At the r²SCAN level, an added boron atom in amorphous Ti35Al15N50 (in one cell, at the most stable site, with nearby atoms N 1.44, N 1.46, N 1.53, Ti 2.39, Al 2.41 Å away) (remark: a most stable site has a host atom moved to another place, and a lower one may have been missed; a learned potential made the glass) shows a vibrational frequency ν_min of B (lowest of 3 modes, fixed host) of 627 cm^-1, a second-highest of the three vibrational frequencies of B in the frozen host of 896 cm^-1 and a vibrational frequency ν_max of B (highest of 3 modes, fixed host) of 992 cm^-1.